| Crystal | System | Method | r_max(Cl–Si), adsorbate-internal bonds [angstrom] |
|---|---|---|---|
| SiCl4 on Si-terminated Mo3Si(110) with 7.4 Cl atoms per nm² preadsorbed | surface cell area 1.35 nm² | rev-vdW-DF2 | 2.04 |